Simulation summary

low quartz (silicon(IV) oxide), pair made of a substitutional hafnium impurity at the silicon site and fluorine in an interstitial position, M_tot = 1 μ_B at q = 0, M_tot = 0 μ_B at q = -1, metastable state at q = -1
functional: DD-r2SCAN
remark: such barriers missed their lab check, and real ones can be far lower
classical thermal barrier for electron capture from the 1D configuration-coordinate model, starting charge state 0: 2.31 eV
Eb (Marcus), hole capture, q = -1: 0.37 eV

non-crystalline HfO2 carrying 6.7 OH per nm² of surface, surface O atom (bonded to H and Hf, and to Mo of the adsorbate; 0.1 Å below the adsorbate-free surface's top heavy atom; one of 2 alike) beside intact adsorbed Mo(NMe2)4, areal coverage of 0.84 per square nanometer
functional: r2SCAN+rVV10
remark: one small patch, and a learned potential made the glass; a lower magnetic state wasn't used; at best metastable, as a reacted form is lower
bonded O–H distance: 0.96 Å
bonded O–Hf distance: 2.09 Å
O–Mo bond length to the adsorbate: 2.19 Å